* Hf1 S4 Zr1 [P2/m]: DFT (LDA) (remark: doubtful: it includes the strain energy of another functional's geometry) E_f -1.7 eV per atom
* As1 B3 N2(100) [C2/m], 5.4 Å thick film: DFT-PBE electron work function 5.1 eV
* As1 Br3 Ca2 Sr1 [P4/mmm]: DFT-r2SCAN electron effective mass 0.42 m_e
* Ge1 Si1 W1(110) [I4mm], 9.3 Å thick film: revPBE (remark: doubtful: it includes the strain energy of another functional's geometry) surface energy per unit area 1.8 J m⁻²
* CdHgSTe [R3m], Cu substituting for Cd, 1 in 7: MACE-MPA-0 (machine-learned potential) ΔE_sub 0.8 eV
* Co1 Fe1(100) [Cmmm], 6.9 Å thick film: DFT-PBEsol DOS within ~0.2 eV of E_F 1.017 states/eV per atom, spin polarisation in the vicinity of the Fermi level -80.34 %, largest on-site spin moment 2.913 μ_B
* Al2 Ga1 In1 O6 [R3]: HSE06@PBE computed largest energy gap near the Fermi level 4.486 eV, computed HOMO-LUMO gap 4.486 eV
* KTl2Bi [Fm-3m], (110) surface, 8.6 Å film: DFT-PBE surface energy per unit area 0.2 J m⁻²
* Ge2 Ir1 Ni1(100) [Pmn2₁], 7.3 Å thick film: DFT-PBEsol (remark: doubtful: it includes the strain energy of another functional's geometry) surface energy per unit area 1.8 J m⁻²
* Al2 C1 O1 Zr4 [P3̄m1], neutral vacancy on the carbon sublattice, relative to the pure elements, supercell of 32 atoms: DFT-PBEsol formation energy 3.0 eV
* Bi1 S3 Sb1 [C2/m], 2D sheet, 1L: PBE+rVV10L E_vac − E_CBM 4.9 eV
* VPtSi [F-43m], (110) surface, 10.2 Å film: revPBE (remark: doubtful) electron work function 4.5 eV
* Mo2 Nb1 Te8 W1 [P6̄m2]: DFT-r2SCAN DOS within ~0.4 eV of E_F 0.269 states/eV per atom
* Ge2 Ir2 Pd1 Pt1 Si2 [Pm]: DFT-PBEsol DOS within ~0.4 eV of E_F 0.182 states/eV per atom, alloy formation enthalpy from the Pm parent compounds PtPd₃Ge₂Si₂ and PtIr₃Ge₂Si₂ -26.11 meV atom⁻¹
* Al1 Ga1(101̄0) [R3̄m], 10.0 Å thick film: DFT-r2SCAN electron work function 4.2 eV
* In1 O3 Sc1 [R3c]: DFT (LDA) volume per atom 12 Å^3/atom
* Al6 As5 P1 [Cm]: GFN1-xTB (tight binding) volume per atom 22 Å^3/atom
* galena (lead(II) sulfide) [Fm3̄m]: DFT-HSE06 computed min. direct gap 0.770 eV; vs observed: smallest direct gap = 0.41 eV (rocksalt, 300 K)
* F4 Mn1 Ni1 [Cmmm]: LDA+U largest on-site spin moment 4.665 μ_B
* Co1 Pd1(112̄0) [R3̄m], 5.4 Å thick film: DFT (LDA) electron work function 4.7 eV
* Mg1 S1 Se1 Zn1(112̄0) [P3m1], 8.0 Å thick film: DFT-r2SCAN ionization potential (IP) 6.4 eV
* 3R-MoSSe [R3m], sheet, 1 layer: PBE+D3(BJ) (remark: doubtful) E_vac − E_CBM 3.6 eV
* C1 Hf2 N1 [P3̄m1], neutral vacancy on the carbon sublattice, relative to the pure elements, supercell of 36 atoms: PET-MAD-S 1.6 (machine-learned potential) formation energy 1.7 eV
* Ge1 Pt1 S2 Se2, antimony incorporated on the selenium sublattice in a sheet, sublattice concentration 1/12: DFT-r2SCAN largest on-site spin moment 0.126 μ_B